1. Cu2SiSe3 in Cmc21: r²SCAN formation energy -0.35 eV/atom
2. La2In2SeS5 in Cm: rev-vdW-DF2 formation energy -1.35 eV/atom
3. W3VS3Se5 in P3m1, trigonal: GAM (remark: doubtful: it includes the strain energy of another functional's geometry) formation energy -0.21 eV/atom
4. AgAu2AsTe4 in I-42m, tetragonal: GGA-PBEsol formation energy 0.06 eV/atom
5. TaZr2SiGe in Pmc21, orthorhombic: r²SCAN formation energy -0.84 eV/atom
6. CdMg2Zn2SeTe4 in Cm, monoclinic: optPBE-vdW (remark: doubtful: it includes the strain energy of another functional's geometry) formation energy -0.68 eV/atom
7. YGaCl6 in R-3: HSE formation energy -1.73 eV/atom
8. Hf2Al in Cmcm: WC formation energy -0.25 eV/atom
9. Fe2NiB2 in P4/mbm: GGA-PBEsol formation energy -0.34 eV/atom
10. LaSb2O4Cl in P4/mmm, tetragonal: HSE formation energy -2.02 eV/atom
11. MoWZr2S8 in P3m1, trigonal: HSE06+D3(BJ) formation energy -1.23 eV/atom
12. Sc3InO6 in R3: r²SCAN formation energy -3.35 eV/atom
13. Zr3VAu2 in Cm: PET-MAD-S 1.6 (machine-learned potential) (remark: doubtful: it relaxed to a cell whose proportions differ from the given one's by over 8%) formation energy -0.28 eV/atom
14. TaIrAgAl in F-43m, cubic: r²SCAN formation energy -0.32 eV/atom
15. Sc2CoSi2 in C2/m, monoclinic: GGA-PBE formation energy -0.84 eV/atom
16. Al5InN2As4 in P3m1, trigonal: r²SCAN formation energy -0.41 eV/atom
17. In4SeS in R-3m: MACE-MPA-0 (machine-learned potential) formation energy -0.30 eV/atom
18. CeRuBiO in P4/nmm, tetragonal: r²SCAN (remark: doubtful: the cell isn't fully relaxed) formation energy -1.59 eV/atom
19. Ti5TaSb2 in P-4m2, tetragonal: GGA-PBEsol formation energy -0.38 eV/atom
20. C42H24N16O2 in P-1: optB86b-vdW (remark: doubtful: it includes the strain energy of another functional's geometry) formation energy 0.08 eV/atom
21. Ti4Ir3 in R-3, rhombohedral: optPBE-vdW (remark: doubtful: it includes the strain energy of another functional's geometry) formation energy -0.79 eV/atom
22. HfW4Se10 in P-3m1: r²SCAN+rVV10 formation energy -0.52 eV/atom
23. Mg4La2PtCd in Amm2, orthorhombic: HSE formation energy -0.49 eV/atom
24. neptunium phosphide (NpP) in P-6m2, hexagonal: SevenNet-0 (machine-learned potential) formation energy -0.67 eV/atom
25. sodium yttrium chloride (Na3YCl6) in R-3, rhombohedral: GGA-PBEsol formation energy -2.06 eV/atom
26. NiCdF6 in R-3, rhombohedral: DFT-LDA (remark: doubtful: it includes the strain energy of another functional's geometry) formation energy -1.87 eV/atom
27. Mg2CdZnTe4 in I-42m, tetragonal: SCAN+rVV10 (remark: doubtful: it includes the strain energy of another functional's geometry) formation energy -0.69 eV/atom
28. Sc4Ge2N in I4/mmm, tetragonal: r²SCAN formation energy -1.24 eV/atom
29. PdCoSi4 in R-3m: r²SCAN formation energy -0.29 eV/atom
30. W2RuB2 in P4/mbm, tetragonal: RPA@PBEsol (remark: doubtful: it includes the strain energy of another functional's geometry) formation energy -0.24 eV/atom
31. Ac2HfN2O2 in I4/mmm, tetragonal: SevenNet-0 (machine-learned potential) formation energy -2.40 eV/atom
32. TiPt2S2Se4 in P3m1: vdW-DF (remark: doubtful: it includes the strain energy of another functional's geometry) formation energy -0.60 eV/atom